## monoclinic HfO2 [P2_1/c, no. 14], S_O
HSE06 results
total magnetization for charge state q = +4: 0 Bohr magnetons
total magnetization for charge state q = +2: 0 Bohr magnetons
total magnetization for charge state q = 0: 0 Bohr magnetons
total magnetization for charge state q = -1: 1 Bohr magnetons

## monoclinic ZrO2, (F_O + v_Zr) complex
HSE06 results
remark: the host may rearrange around F_O–v_Zr(0); F_O–v_Zr can rearrange into a lower defect
total magnetization for charge state q = 0: 1 Bohr magnetons

## hexagonal GaN, (Ca_Ga + P_N) complex
HSE06 results
remark: Ca_Ga–P_N(+5) can rearrange into a lower defect; Ca_Ga–P_N(+5) may not be converged; Ca_Ga–P_N can rearrange into a lower defect
total magnetization for charge state q = +5: 0 Bohr magnetons

## zircon-type HfSiO4, (N_O + v_O) complex
HSE06 results
total magnetization for charge state q = +3: 0 Bohr magnetons
total magnetization for charge state q = +2: 1 Bohr magnetons
total magnetization for charge state q = +1: 0 Bohr magnetons
total magnetization for charge state q = -1: 0 Bohr magnetons
total magnetization for charge state q = -3: 0 Bohr magnetons